Compound, Space group, Functional, net magnetization [μB/atom]
In5NaS3Se5, "Cm, #8", r2SCAN+rVV10, 0.0
IrZnIn2, P63/mmc, r²SCAN, 0.0
Br3Cu2Tl, "Cmcm, #63", r²SCAN, 0.0
CoF6K2Pd, "P4/mbm, #127", r2SCAN+U, 0.0